Calculated properties

- W2TiMoSi4 (Pm): r²SCAN formation energy per atom -0.29 eV per atom
- Rb2KPdF6 (I4/m): HSE mean atomic volume 18.4 Å³/atom
- Sn3S2Se4 (P-3m1), +3% (0001) biaxial strain: r²SCAN+rVV10 E(ε) − E(0) 18.12 meV atom⁻¹, direction-averaged in-plane stress σip (positive for tension) 3.657 GPa
- CuBr3 (R-3m): GFN1-xTB (tight binding) (remark: without LO-TO splitting) highest-frequency Γ mode without LO–TO splitting 206 cm⁻¹
- Cd5SSe2Te2 (R3m): GGA-PBEsol ρ 7.098 g/cm^3, mean NN distance 2.827 Å, lattice parameter a 4.022 Å, average distance from the Cd site to its 6 nearest neighbors 2.870 Å
- TaNiGa (I4mm): GGA-PBEsol bulk elastic modulus 196 GPa
- NiAs-type magnesium selenide, +0.75% (0001) biaxial strain: GGA-PBEsol E(ε) − E(0) 0.991 meV atom⁻¹, direction-averaged in-plane stress σip (positive for tension) 1.085 GPa
- SrMgAg2Zn2 (P-3m1): r²SCAN+SOC mean atomic volume 21.7 Å³/atom